Computed values

Q: What does SevenNet-l3i5 (machine-learned potential) give for tetragonal In2GaAl2N5 (I-4m2) (remark: without LO-TO splitting)?
A: The highest zone-center phonon is 704 cm-1.

Task: estimate the PBEsol result for trigonal GaAl2As3 (P3m1) (+1% (10-10) biaxial strain) (remark: without LO-TO splitting).
Answer: highest zone-center phonon 362 cm-1

Task: estimate the HSE06 result for monoclinic Al2GaB2P5 (Cm) (+1.5% [010] uniaxial strain) (remark: without LO-TO splitting).
Answer: highest zone-center phonon 709 cm-1

Task: estimate the r2SCAN result for RuAl2 (Fddd) (-2% biaxial strain in the (001) plane) (remark: without LO-TO splitting).
Answer: highest zone-center phonon 485 cm-1

Q: What does PBEsol give for tetragonal NiCoGa2 (P4/mmm) (remark: without LO-TO splitting)?
A: The highest zone-center phonon is 243 cm-1.

Task: estimate the PBEsol result for tetragonal Ti3Zn2Si (P4/mmm) (remark: without LO-TO splitting).
Answer: highest zone-center phonon 370 cm-1

Q: What does PET-MAD-S 1.6 (machine-learned potential) give for rhombohedral CuInSn (R-3m) (remark: without LO-TO splitting)?
A: The highest zone-center phonon is 152 cm-1.

Q: What does MACE-MPA-0 (machine-learned potential) give for α-SnS (Pnma) (-3% (001) biaxial strain) (remark: without LO-TO splitting)?
A: The highest zone-center phonon is 277 cm-1.

Task: estimate the r2SCAN result for rhombohedral MgCd3S4 (R3m) (remark: without LO-TO splitting).
Answer: highest zone-center phonon 367 cm-1

Q: What does r2SCAN give for tetragonal TiZrCrRu (P4mm) (remark: without LO-TO splitting)?
A: The highest zone-center phonon is 285 cm-1.

Q: What does PBEsol give for rhombohedral In5Al2As4P3 (R3m) (under +6.75% shear between [1-100] and [0001]) (remark: without LO-TO splitting)?
A: The highest zone-center phonon is 425 cm-1.

Q: What does PBEsol give for hexagonal Zn2SbTe (P-6m2) (remark: without LO-TO splitting)?
A: The highest zone-center phonon is 133 cm-1.